Simulation summary

When thermal ALD of TiN on N/Ti-terminated TiN(100) from Ti(N(CH3)2)2Cl2, then (CH3)3CNH2 (doses: 10 Pa for 2 s then 100 Pa for 10 s, with 5 s purges) is calculated with a mean-field microkinetic model on rev-vdW-DF2 (worse than guessing on published processes) (remark: this model missed its lab check; the model lacks some of a nitride's states, so a lack of growth may be false; growth from the precursor alone may be false; the model has no sink for the precursor's carbon, so any that stays limits growth; no growth of TiN, with solid C favoured; that may be false, as this functional puts deposition too far uphill), the net growth per cycle of nitrogen at a deposition temperature of 300 °C is 0.00 atoms/nm² and the net growth per cycle of titanium at a deposition temperature of 300 °C is 0.00 atoms/nm².